Calculated properties

clean NiAl(110) surface, surface Ni atom (bonded to 6 Al and 4 Ni, and to Si of the adsorbate; 0.1 Å below the adsorbate-free surface's top heavy atom) beside reacted SiH3Cl (split into SiH3 (on Ni) and Cl (on Al and Ni)), at a coverage of 1.08/nm²
functional: r2SCAN+rVV10
remark: other products may be lower
shortest Ni–Al bond length: 2.38 Å
Ni-Al bond length (max): 2.53 Å
length of the shortest nickel–nickel bond: 2.74 Å
max. Ni-Ni bond distance: 2.99 Å
distance from surface Ni to the bonded Si atom of the adsorbate: 2.26 Å